DFT (PBEsol) predicts that MgHgTe2 (P3m1) has a density of 5.848 g/cm³, a mean distance to the nearest neighbour of 2.801 Å, a lattice constant a of 4.593 Å, a lattice constant c of 7.462 Å and a mean distance from Mg to its 4 nearest neighbours of 2.792 Å.
MACE-MPA-0 (machine-learned potential) predicts that a two-dimensional structure of In2GaSe4 (remark: doubtful: it includes the strain energy of another functional's geometry) has a formation energy of -0.51 eV per atom.
PBE+D3(BJ) predicts that a sheet of BiSbTe3 (two layers, turned 180°, Te over Te) (remark: doubtful) has an ionization potential of 4.95 eV.
TPSS predicts that a two-dimensional structure of GeSb2Te4 (GST124) (180°-twisted bilayer, Te-on-Te stacking) (remark: doubtful) has a work function of 4.16 eV.